Simulation summary

With HSE06+D3(BJ), we obtain for Ta3NbC2Se4 in Cm an energy of formation of -0.95 eV per atom.